Computed values

* brownmillerite GaMnCa2O5 in No. 46, (110) face: r2SCAN surface energy 1.27 J/m²
* LaAg5Cd7 in Imm2: r2SCAN+rVV10 density 9.15 g/cm³, energy above competing phases 17 meV/atom, cohesive energy 2.43 eV/atom, states at Fermi level 0.53 per eV per atom